{"formula": "Ru2Ni2SnGeSi2", "sg": "Pm", "xc": "DFT-PBEsol", "remark": "doubtful: it includes the strain energy of another functional's geometry", "RuNiGeSi–RuNiSnSi mixing energy (Pm endmembers as reference) [meV per atom]": 47.07}